Calculated properties

## surface reaction HCOOH* → COOH* + H* on the (110) face of molybdenum with 1.1 preadsorbed C6H5CH3 per nm², 1.75 nm² cell
r²SCAN+rVV10//rev-vdW-DF2 results
remark: the same calculation in rev-vdW-DF2 missed its lab check on clean surfaces' barriers; the barrier may be too high, as the path starts above the reactants' lowest state
activation barrier from the adsorbed reactant: 0.36 eV
reverse activation barrier from the separately adsorbed products: 0.92 eV